Calculated properties

When the reaction Si3H8(g) + H* → SiH3* + Si2H6(g) (exchange with a surface group; the two bonds swap partners) at a surface Sn atom next to Ge on H-covered Ge(001)-2×1 (2.56 nm² cell) is calculated with r²SCAN+rVV10 (remark: not checked against measurements), the adsorption energy before reaction (negative if bound) is -0.43 eV, the reaction energy (from the separated reactants to the separated products) is -0.41 eV, the reaction energy (from the separated reactants to the adsorbed products, before desorption) is -0.70 eV and the desorption energy of the gaseous product is 0.29 eV. We ran RPBE//r²SCAN+rVV10 on the etch step (*Ge)2(*GeH)Ge(OCH3) + HCl(g) → (*Ge)2GeCl(OCH3) + *GeH2 (HCl breaking the Ge-Ge dimer bond) on Ge(100)-(2×1), with one H on each dimer atom (1.28 nm² cell) (remark: not checked against measurements; a proton is already shared or passed in the adsorbed state) and found that its adsorption energy before reaction (negative if bound) is 0.03 eV. We ran r²SCAN+rVV10 on the etch step (*O)SiF3 + NF3(g) → *ONF2 + SiF4(g) (NF3 breaking the last Si-O back bond; once the site has reacted with 2 HF) on amorphous SiO2 with 4.1 F per nm² (at the Si that starts bonded to F at 1.56, F at 1.57, F at 1.57 and O at 1.60 Å, whose 1.60 Å bond breaks, 1.45 nm² cell) (remark: not checked against measurements; one patch of a glass that a learned potential made; one site of one small amorphous model; the surface is metastable, as it has a lower form) and found that its adsorption energy before reaction (negative if bound) is -0.23 eV and its reaction energy (from the separated reactants to the separated products) is -0.32 eV. We ran HSE06-D3(BJ)//r²SCAN+rVV10 with a CCSD(T) cluster correction on the etch step (*GeH)(*Si)2Si(OH) + HF(g) → (*GeH)(*Si)2SiF + H2O(g) (HF replacing OH) on Si₀.₅Ge₀.₅(100) with each Si–Ge dimer capped by OH at Si and H at Ge, alternating sides along the row (at the Si that starts bonded to O at 1.66, Si at 2.35, Si at 2.36 and Ge at 2.47 Å, whose 1.66 Å bond breaks, 1.22 nm² cell) (remark: not checked against measurements; one random arrangement of the alloy) and found that its adsorption energy before reaction (negative if bound) is -0.60 eV, its reaction energy (from the separated reactants to the separated products) is -0.37 eV, its reaction energy (from the separated reactants to the adsorbed products, before desorption) is -0.79 eV and its desorption energy of the gaseous product is 0.42 eV. When the reaction N-H* + SnCl4 → N-SnCl3* + HCl (first ligand exchange) on β-Si3N4(0001) with 6.0 NH2 and 6.0 NH per nm² (1.50 nm² cell) is calculated with HSE06-D3(BJ)//r²SCAN+rVV10 (remark: not checked against measurements), the adsorption energy before reaction (negative if bound) is -1.32 eV, the reaction energy (from the separated reactants to the separated products) is -0.03 eV, the reaction energy (from the separated reactants to the adsorbed products, before desorption) is -0.15 eV and the desorption energy of the gaseous product is 0.12 eV. We ran r²SCAN+rVV10 on the etch step (*O)(*Si)(*SiCl)SiCl + HCl(g) → (*O)(*Si)SiCl2 + *SiHCl (HCl breaking the Si-Si dimer bond; O inserted in one of its back bonds) on Si(100)(2×1) with two Cl atoms per dimer (one on each Si) (1.18 nm² cell) (remark: not checked against measurements) and found that its adsorption energy before reaction (negative if bound) is -0.16 eV and its reaction energy (from the separated reactants to the product) is -0.62 eV. We ran HSE06-D3(BJ)//r²SCAN+rVV10 on the reaction OH* + MeOH → OMe* + H2O (surface group's replacement) on wurtzite-phase ZnO(0001) ALD starting surface with 5.6 bridging hydroxyls (OH) per nm² (1.08 nm² cell) (remark: not checked against measurements; the polar slab has an unscreened field) and found that its adsorption energy before reaction (negative if bound) is -0.97 eV and its reaction energy (from the separated reactants to the separated products, at the best site found) is -0.11 eV. When the ligand transfer F* + TiCl4 → Cl* + TiFCl3, which hands Cl to a top Cd atom (originally bonded to 7 F) on CdF2(111) (1.50 nm² cell) is calculated with ωB97M-V//r²SCAN+rVV10 (remark: not checked against measurements), the adsorption energy before reaction (negative if bound) is -1.55 eV, the reaction energy (from the separated reactants to the separated products) is -1.00 eV, the reaction energy (from the separated reactants to the adsorbed products, before desorption) is -2.13 eV and the desorption energy of the gaseous product is 1.12 eV. We ran rev-vdW-DF2//r²SCAN+rVV10 on the reaction N2(g) → N2* (addition to dangling bonds; one N atom bonds to each site) at the two atoms of one dimer (bare Si and bare Si) on otherwise H-terminated 3C-SiC(001)-(2×1) surface (1.52 nm² cell) (remark: not checked against measurements; one of the step's bonds has already formed) and found that its adsorption energy before reaction (negative if bound) is -0.22 eV. When the etch step PF3(g) → F (on 2 Zr) + PF2 (on 1 O and 1 Zr), with the surface's Zr-O parted (PF3 breaking its P-F bond) on bare monoclinic ZrO2(001) (1.07 nm² cell) is calculated with rev-vdW-DF2//r²SCAN+rVV10 (remark: not checked against measurements; the surface is metastable, as it has a lower form), the adsorption energy before reaction (negative if bound) is -0.63 eV and the reaction energy (from the separated reactants to the product) is -2.75 eV. When the ligand transfer F* + SnCl4 → Cl* + SnFCl3, which hands Cl to a top Hf atom (originally bonded to 5 F and 3 O) on fluorinated monoclinic HfO2(-111), with 18.3 F per nm² (1.31 nm² cell) is calculated with RPBE//r²SCAN+rVV10 (remark: not checked against measurements; the starting site has a lower form; the surface is metastable, as it has a lower form), the adsorption energy before reaction (negative if bound) is 0.39 eV, the reaction energy (from the separated reactants to the separated products) is 0.86 eV, the reaction energy (from the separated reactants to the adsorbed products, before desorption) is 1.23 eV and the desorption energy of the gaseous product is -0.37 eV.